{"compound": "InGa3N4", "space_group": "Cm, monoclinic", "method": "DFT-r2SCAN", "high-frequency relative permittivity": 6.02, "ionic part of the relative permittivity": 4.85, "index of refraction (n)": 2.45, "double refraction": 0.048, "R (below Eg)": 0.177, "electronic polarisability [Å³ per formula unit]": 14.8}